Simulation summary

Task: estimate the HSE06 on r2SCAN geometries result for an O atom (bonded to 3 In and 1 Ga; 3.52 Å from the defect) at interstitial H (charge +1; as a hydroxyl; nearest metals Ga at 2.4 Å, Ga at 2.6 Å, Ga at 2.8 Å, In at 3.1 Å and Zn at 3.1 Å) in a-In–Ga–Zn–O with cation ratio In:Ga:Zn = 2:1:1 (remark: such values missed their lab check; a learned potential made the glass).
Answer: electric quadrupole coupling constant C_Q of the O-17 nucleus -2.99 MHz

Q: What does LAK on r2SCAN geometries give for an In atom (bonded to 4 O; to 5 O without the defect; 3.29 Å from the defect) at an O vacancy (charge +2; the missing O was bonded to 2 In and 1 Zn; nearest metals Zn at 2.3 Å, In at 2.5 Å, In at 2.9 Å, Zn at 3.2 Å and In at 3.2 Å) in amorphous InZnO_x (In/Zn = 5/1) (remark: such values missed their lab check, which had only other elements; a learned potential made the glass)?
A: The ¹¹⁵In quadrupole coupling C_Q (eQV_zz/h) is -212 MHz.

Q: What does HSE06 on r2SCAN+rVV10 geometries give for ZrO2 (polar orthorhombic, No. 29) doped with La and Nb on 6.25% and 6.25% of the cation sites respectively (Zr28La2Nb2O64 SQS supercell, one configuration, matched to the polar phase's (001) plane at 0% biaxial strain, own lowest-energy orientation) (remark: not checked against measurements)?
A: The highest occupied level relative to that of the polar Pca2_1 film, aligned at the anions is 0.00 eV and the conduction band minimum relative to that of the polar Pca21 film (aligned at the anions) is 0.00 eV.

Task: estimate the r²SCAN result for a Nb(La) center in C-type lanthanum oxide (substitutional on Wyckoff letter d (multiplicity 24), surrounded by 6 oxygen atoms averaging 2.45 Å away) (remark: the spin is unsure).
Answer: μ_Nb in the PAW sphere at defect charge state q = -1 0.49 Bohr magnetons and μ_Nb in the PAW sphere at defect charge state q = -2 0.40 Bohr magnetons